Calculated properties

formula & space group & system & functional & result \\
\hline
BaPbSn₂O₆ & P4/mmm, #123 & -0.5% [100] uniaxial strain & DFT-PBEsol & lattice constant c 8.214 Å; density 8.157 g/cm³; mean distance to the nearest neighbour 2.215 Å; shortest distance from Sn to its first shell of neighbours 2.032 Å; longest distance from Sn to its first shell of neighbours 2.075 Å; mean transverse strain 0.125 % \\
KTiS2 & R-3m & -1.5% biaxial strain in the (11-20) plane & DFT-PBE & lattice constant c 21.56 Å; density 3.032 g/cm³; mean distance to the nearest neighbour 2.630 Å; shortest distance from S to its first shell of neighbours 2.491 Å; longest distance from S to its first shell of neighbours 2.518 Å; strain normal to the (11-20) plane 0.829 % \\